CuSe2 [Pnnm], (100) surface, 15.0 Å film; rVV10 (remark: doubtful: it includes the strain energy of another functional's geometry); surface energy 0.54 J/m2